| Crystal | Space group | System | Theory | Remark | Isotropic ⁸⁹Y hyperfine coupling a [MHz] | Axial ⁸⁹Y hyperfine coupling b (A∥ = a + 2b) [MHz] |
|---|---|---|---|---|---|---|
| alpha-Al2O3 | R-3c | Si on Al's site next to Y on Al's site, charge 0, spin 1/2, about C3 symmetry, nucleus: Y with 6 O at 2.14 to 2.17 Å, part of the defect, 2.78 Å from the atom with the most spin | HSE06 hybrid DFT | this charge is never the stable one; the isotropic part lacks core polarization | -2.79 | -1.33 |
| cubic yttria | - | Al substitutional on Y, charge +1, spin 1/2, on the Y site with 6 O at a mean 2.28 Å, about C1 symmetry, nucleus: Y with 6 O at 2.23 to 2.40 Å, 2.34 Å from the atom with the most spin | HSE06 hybrid DFT | the isotropic part lacks core polarization | 5.37 | -0.16 |
| hafnium orthosilicate | I41/amd | Al substitutional on Si neighboring an Y substitutional on Hf, charge -1, spin 1/2, about Cs symmetry, nucleus: Y with 8 O at 2.17 to 2.40 Å, part of the defect, 2.28 Å from the atom with the most spin | HSE06 hybrid DFT | the isotropic part lacks core polarization | 4.60 | 0.23 |
| wurtzite aluminum nitride | P63mc | Y substitutional on Al neighboring a Zr substitutional on Al, charge -1, spin 1, about Cs symmetry, nucleus: Y with 5 N at 2.18 to 2.87 Å, part of the defect, 2.89 Å from the atom with the most spin | r²SCAN on HSE06 geometries | hardly checked against measurements for such a metal; sensitive to the k-mesh; the orbital term is left out, and may be large; the isotropic part lacks core polarization | -7.08 | 2.67 |
| hexagonal La2O3 | P-3m1 | Y on La's site, charge +1, spin 1/2, about C1 symmetry, nucleus: Y with 7 O at 2.19 to 2.92 Å, part of the defect, 2.92 Å from the atom with the most spin | r²SCAN on HSE06 geometries | the isotropic part lacks core polarization | 5.42 | -0.45 |
| baddeleyite-type hafnia | - | W substitutional on Hf neighboring an Y substitutional on Hf, charge 0, spin 1/2, about C1 symmetry, nucleus: Y with 7 O at 2.16 to 2.35 Å, part of the defect, 3.31 Å from the atom with the most spin | PBEsol on HSE06 geometries | hardly checked against measurements for such a metal; the isotropic part lacks core polarization | -4.65 | -0.39 |
| ZrSiO4 | I41/amd | Y on Zr's site next to Y on Zr's site, charge -1, spin 1/2, about Cs symmetry, nucleus: Y with 8 O at 2.22 to 2.47 Å, part of the defect, 2.47 Å from the atom with the most spin | HSE06 hybrid DFT | the isotropic part lacks core polarization | 2.92 | 0.06 |